DFT results

We ran r2SCAN meta-GGA on the (021) surface of MoW₅ [No. 65] (top layer half a layer of Mo, then W) and found that its specific surface energy is 4.03 J m-2.
When the (110) surface of ScNiSr₂PO₃ [No. 129] (top layer half a layer of NiO₂, then Sr₂ScPO) is calculated with r2SCAN meta-GGA, the specific surface energy is 1.34 J m-2.
When the (100) surface of cubic Laves phase SrPd2 [Fd-3m] (ending in half a plane of Pd over Sr) is calculated with r2SCAN meta-GGA, the specific surface energy is 1.10 J m-2.
When the (0001) surface of BaTiSi3O9 [P-6c2] (ending in half a plane of BaTi over 3 O) is calculated with r2SCAN meta-GGA, the specific surface energy is 1.72 J m-2.
When the (100) surface of In₁₁Sr₃ [No. 71] (top layer In11Sr3, then In11Sr3) is calculated with r2SCAN meta-GGA, the specific surface energy is 0.55 J m-2.
We ran r2SCAN+rVV10 on the (012) surface of C7H6NNaO3S2 [P212121] (ending in O (out of NaHOS) over H, H, H, NaHS (out of NaHOS) and HO) and found that its specific surface energy is 0.21 J m-2.
When the (0001) surface of SrTi(BO3)2 [R-3] (ending in half a plane of Sr over BO3) is calculated with r2SCAN meta-GGA, the specific surface energy is 0.92 J m-2.
When the (10-10) surface of SmH3 [P-3c1] (ending in H over SmH2) is calculated with r2SCAN meta-GGA, the specific surface energy is 1.09 J m-2.
When the (100) surface of CuZrSiAs [No. 129] (top layer CuZrSiAs, then CuZrSiAs) is calculated with r2SCAN meta-GGA, the specific surface energy is 1.75 J m-2.
When the (010) surface of Cu₂CsBr₃ [No. 63] (top layer Cs, then Br) is calculated with r2SCAN+rVV10, the specific surface energy is 0.19 J m-2.
We ran r2SCAN meta-GGA on the (100) surface of V₂CuSrO₇ [No. 62] (top layer Sr, then 2 O) and found that its specific surface energy is 0.48 J m-2.
We ran r2SCAN meta-GGA on the (101) surface of orthorhombic Sr₂Si (top layer SrSi, then Sr) and found that its specific surface energy is 0.75 J m-2.
When the (101̄0) surface of Sr₃Te₂Se [No. 164] (top layer Sr (out of SrTe), then Te (out of SrTe) and SrSe) is calculated with r2SCAN+rVV10, the specific surface energy is 0.91 J m-2.
We ran r2SCAN meta-GGA on the (112̄1) surface of TiGe₂ [No. 180] (top layer TiGe₂, then TiGe₂ and TiGe₂) and found that its specific surface energy is 1.35 J m-2.
We ran r2SCAN+U on the (010) surface of TiNdO₃ [No. 62] (top layer half a layer of NdO, then O) and found that its specific surface energy is 1.98 J m-2.
We ran r2SCAN meta-GGA on the (010) surface of Bi2InS4 [Pbam] (ending in S over Bi) and found that its specific surface energy is 0.24 J m-2.
When the (101) surface of Ba2HgS3 [Pnma] (ending in Hg over 2 S) is calculated with r2SCAN+rVV10, the specific surface energy is 0.66 J m-2.
We ran r2SCAN meta-GGA on the (103) surface of Ir₂CaSi₂ [No. 139] (top layer Ir, then Si) and found that its specific surface energy is 1.62 J m-2.
We ran r2SCAN meta-GGA on the (001) surface of K2NiF4-type RuSr₂O₄ (top layer O, then Sr) and found that its specific surface energy is 0.78 J m-2.
We ran r2SCAN+rVV10 on the (001) surface of SnS [No. 63] (top layer SnS, then SnS) and found that its specific surface energy is 0.26 J m-2.
We ran r2SCAN meta-GGA on the (010) surface of Al₂Zn₃Y₃ [No. 63] (top layer 2 Y, then 2 Zn) and found that its specific surface energy is 1.03 J m-2.
When the (010) surface of Rh₆Mg₅Y [No. 65] (top layer Mg₂Rh₂, then YMgRh₂) is calculated with r2SCAN meta-GGA, the specific surface energy is 1.67 J m-2.
We ran r2SCAN meta-GGA on the (101̄2) surface of Cu₂ZrP₂ [No. 164] (top layer P, then Cu) and found that its specific surface energy is 0.89 J m-2.
When the (001) surface of AlCo₂Ta₂Sb [No. 122] (top layer half a layer of Co, then Ta₂AlSb) is calculated with r2SCAN meta-GGA, the specific surface energy is 2.74 J m-2.
We ran r2SCAN meta-GGA on the (011̄2) surface of α-Al₂O₃ [No. 167] (top layer O, then Al) and found that its specific surface energy is 1.94 J m-2. In the lab, Al2O3 (R-3c) shows a mean surface energy of 1 J/m² (from equilibrium with liquid nickel, sessile drop).
We ran r2SCAN meta-GGA on the (100) surface of Pt₂CaGe₂ [No. 129] (top layer Pt2CaGe2, then Pt2CaGe2) and found that its specific surface energy is 0.85 J m-2.
When the (110) surface of Bi₄Al₂Sr₃ [No. 15] (top layer Bi, then Al) is calculated with r2SCAN+rVV10, the specific surface energy is 0.60 J m-2.
When the (001) surface of SnBa [No. 63] (top layer SnBa, then SnBa) is calculated with r2SCAN meta-GGA, the specific surface energy is 0.53 J m-2.
We ran r2SCAN meta-GGA on the (110) surface of HfAu2 [I4/mmm] (ending in HfAu2 over HfAu2) and found that its specific surface energy is 1.20 J m-2.
When the (10-11) surface of AlGeTe3 [P-31m] (ending in Te over Al) is calculated with r2SCAN+rVV10, the specific surface energy is 0.34 J m-2.
When the (10-10) surface of Ba3CrN3 [P63/m] (ending in Ba over N) is calculated with r2SCAN meta-GGA, the specific surface energy is 0.67 J m-2.
When the (130) surface of AlAu₃Mg₂ [No. 65] (top layer half a layer of Mg₂Al, then Au) is calculated with r2SCAN meta-GGA, the specific surface energy is 1.18 J m-2.